Compound; Space group; Case; Functional; Remark; θ_D from elastic constants [K]
ScSe; P63/mmc, no. 194; -; DFT-PBEsol; -; 384.6
Pd3Ta; Pmmn, no. 59; in the unit cell of TaNi3; DFT-r2SCAN; -; 481.9
Al2AgLiSe4; I-4, no. 82; -; DFT-r2SCAN; -; 248.1
LiGeBiSe3; P3m1, no. 156; -; DFT-r2SCAN; -; 186.6
TiZr2Ge6; C222, no. 21; -; DFT-PBEsol; -; 455.4
Cd3Mg2STe4; Cm; -; DFT-HSE06; -; 186.0
Y3Li2SrS6; C2/m, no. 12; -; DFT-PBEsol; -; 378.8
MgTaRh2; P4/mmm; -; DFT-PBEsol; -; 255.5
MgMnIrPt; F-43m; -; DFT-r2SCAN; not the ground state; 320.2
LuCaRbF6; P-6, no. 174; -; DFT-r2SCAN; -; 358.8
La6Zn4CdSi; Cmmm; -; DFT-PBEsol; -; 213.0
InAlTe2; R-3m; -; DFT-r2SCAN; -; 195.0
Ag5Ni; Cmmm, no. 65; -; DFT-PBEsol; -; 254.8
HfLi2K2Te4; C2/m, no. 12; -; HISS; -; 190.8
Ru4SiGe; Pmn21; -; DFT-r2SCAN; -; 443.3
NbSe; P63/mmc, no. 194; in the unit cell of NbS; DFT-r2SCAN; -; 478.8